Computed values

Crystal & Space group & Case & Method & Result \\
\hline
Na2LiRhH6 & P-3m1 & +1.6% biaxial strain in the (0001) plane, other dimensions held & r2SCAN meta-GGA & wavenumber of the lowest-lying optical phonon at the Brillouin zone centre (negative if imaginary) 92.16 cm⁻¹ \\
rhombohedral germanium telluride & - & +5.4% shear strain between [11-20] and [1-100] & DFT (PBEsol) & wavenumber of the lowest-lying optical phonon at the Brillouin zone centre (negative if imaginary) 62.22 cm⁻¹ \\
NiSiZr & C2/m, no. 12 & - & DFT (PBEsol) & wavenumber of the lowest-lying optical phonon at the Brillouin zone centre (negative if imaginary) 112.1 cm⁻¹ \\
KSSeTl & Ima2, no. 46 & +1.5% uniaxial strain along [010] & r2SCAN meta-GGA & wavenumber of the lowest-lying optical phonon at the Brillouin zone centre (negative if imaginary) 41.70 cm⁻¹; mean high-frequency relative permittivity 5.934; directionally averaged long-wavelength refractive index 2.436 \\